According to PET-OMAD-S (machine-learned potential), Li8SO3 (Pm-3m) (remark: doubtful: the cell and its end members may not have kept one structure) has a mixing energy relative to Li2O and Li2S in the Fm-3m structure of 107.2 meV atom⁻¹.